First-principles data

According to rev-vdW-DF2 with HSE06 band edges, S on Se's site in MgZnSe2 (P-4m2) (an ordered alloy, with the pure elements as reservoirs) (remark: not checked against measurements) has a defect formation energy at mid-gap of -0.39 eV and a ground-state defect charge for EF − EV = Eg/2 of 0.00 e.